First-principles data

compound & system & method & remark & energy change on moving the solute from a substitutional site in bulk Cu to the most stable segregation site [eV] \\
\hline
F at the Cu Σ11 (332) symmetric tilt GB with [1$\bar{1}$0] tilt axis (fcc) & one impurity atom per 1.20 nm² & r²SCAN & this method missed its lab check & -0.84 \\